Computed values

| crystal | space group | case | theory | remark | result | measured |
|---|---|---|---|---|---|---|
| rhombohedral Ru3NiCo3 | #160 | - | GGA-PBEsol | - | average DOS within approximately ±0.2 eV of the Fermi level 1.329 states/eV per atom; spin polarisation of the electronic states near the Fermi level -17.53 %; maximum local spin moment 1.483 μ_B | - |
| hexagonal BN | #187 | +2% uniaxial deformation along [1-100] | DFT-LDA | doubtful | directionally averaged hole effective mass (harmonic mean) 1.293 m_0 | - |
| BaSrLiRuO6 | F-43m | - | GGA-PBEsol | - | E_form -2.02 eV/atom | - |
| monoclinic Pd3In4 | #12 | with the lattice vectors of Au3In4 | DFT-LDA | - | average DOS within approximately ±0.2 eV of the Fermi level 0.467 states/eV per atom | - |
| tetragonal BeMnS2 | #122 | P = 3 GPa | r2SCAN meta-GGA | - | magnetic moment 0.00 μB per atom | - |
| hexagonal TiN | #194 | P = 1.5 GPa | r2SCAN meta-GGA | - | lattice parameter a 2.968 angstrom; c 5.143 angstrom; ρ 5.237 g/cm3; average nearest-neighbor distance ⟨dNN⟩ 2.142 angstrom; avg. NN distance at the Ti site (6 neighbors) 2.142 angstrom | TiN (NaCl type, Fm-3m) at ambient pressure: density = 5.44 g/cm³ |
| tetragonal Rh4CuAl5 | #123 | -1.2% isotropic strain within the (001) plane | SOGGA11 | doubtful | average DOS within approximately ±0.2 eV of the Fermi level 0.250 states/eV per atom | - |
| monoclinic Cu2CaSiSSe3 | #8 | - | GGA-PBEsol | - | CBM effective mass 0.18 m_0 | - |
| orthorhombic CaCuBi | #62 | - | BLYP | doubtful: it includes the strain energy of another functional's geometry | E_form -0.46 eV/atom | - |
| In4N3P | Cm | - | WC | doubtful: it includes the strain energy of another functional's geometry | relative energy E_rel (reference: Pm ordering) -0.893 meV atom⁻¹ | - |
| monoclinic MnRuSi2 | #4 | - | GGA-PBEsol | - | ρ 7.300 g/cm3; average nearest-neighbor distance ⟨dNN⟩ 2.321 angstrom; lattice parameter a 4.580 angstrom; lattice parameter b 4.598 angstrom; c 4.584 angstrom; cell angle beta (conventional cell) 90.13 deg | - |
| cubic Lu6Al2O | #225 | - | MACE-MPA-0 (machine-learned potential) | - | arithmetic mean of the Voigt and Reuss shear moduli 39.01 GPa; E_VRH 99.08 GPa; C11 107.8 GPa; C12 53.73 GPa; C44 49.90 GPa; Poisson's ratio νH in the Hill approximation 0.270 | - |
| tetragonal IrRhZnAl | #131 | - | AM05 | doubtful: it includes the strain energy of another functional's geometry | relative energy E_rel (reference: F-43m ordering) 10.25 meV atom⁻¹ | - |
| rhombohedral Na2RuBr6 | #148 | with the lattice vectors of Ag2RuBr6 | r2SCAN+rVV10 | - | average DOS within approximately ±0.2 eV of the Fermi level 0.584 states/eV per atom; spin polarisation of the electronic states near the Fermi level -100 %; maximum local spin moment 1.442 μ_B | - |
| MgCoNi2B | P4/mmm | - | DFT-LDA | - | atomic volume 10.6 Å^3/atom | - |
| wurtzite AlAs | P63mc | - | PBEsol+D3 | - | calculated direct band gap 1.850 eV | AlAs (zincblende, F-43m): smallest direct gap = 3.14 eV (300 K, transmission) |